Simulation summary

Crystal & Symmetry & Case & Theory & Remark & Ionization energy [eV] \\
\hline
monoclinic ordered HfS₁.₅Te₀.₅ & C2/m & two-dimensional (2D) nanosheet, 4-layer-thick film & rev-vdW-DF2 & - & 5.14 \\
trigonal Ag₂InO₄Sc & P3̄m1 & (112̄0) surface plane, 8.1-Å-thick slab & r²SCAN & - & 5.04 \\
Na4InBr5 & - & (100) film, about 14 Å thick ({310} on the underlying cubic axes), with K for the outermost Na & GGA-PBEsol & - & 3.65 \\
orthorhombic CaSe₄Y₂ & Imma & (110) surface plane, 11.6-Å-thick slab & r²SCAN+rVV10 & - & 5.48 \\
monoclinic Cl₂FRb & Cm & (010) surface plane, 11.5-Å-thick slab & GGA-PBEsol & - & 6.14 \\
orthorhombic CuScSrTe₃ & Cmcm & (110) surface plane, 8.0-Å-thick slab & r²SCAN & - & 4.69 \\
monoclinic Ga₃In₃STe₅ & Cm & two-dimensional (2D) nanosheet, 1 monolayer & LDA & doubtful & 5.33 \\
CaSn2Bi2 & R-3m & (0001) surface, 8.9 Å film & r²SCAN & - & 4.03 \\
orthorhombic bismuth indate & Pna2₁ & (010) surface plane, 5.6-Å-thick slab & GGA-PBEsol & - & 5.20 \\
NbO₄Rh & - & thin film exposing the (001) face, thickness ≈ 13 Å, indices referred to the ordered cell, Se substituted for the outermost O & r²SCAN & - & 5.53 \\
tetragonal BiCa₂OSbSr₂ & I4mm & (100) surface plane, 4.8-Å-thick slab & r²SCAN & - & 3.08 \\
monoclinic AgCrSrTe₃ & P2₁/m & (010) surface plane, 8.4-Å-thick slab & TASK & - & 4.54 \\
monoclinic Br₂H₂O₂PbSr & Cm & (010) surface plane, 10.1-Å-thick slab & GGA-PBEsol & - & 5.59 \\
orthorhombic MoN₃Y & Ama2 & (100) surface plane, 5.6-Å-thick slab & r²SCAN & - & 4.41 \\
monoclinic PRuS & P2₁/c & (001) surface plane, 5.4-Å-thick slab & HSE & - & 5.41 \\
WTe2 & P-6m2 & sheet, 1 layer & HISS & - & 5.05 \\